With PET-OMat-S (machine-learned potential), we obtain for NbFeP (F-43m) a lowest ω_opt(Γ) (< 0 if imaginary) of 283.6 cm^-1.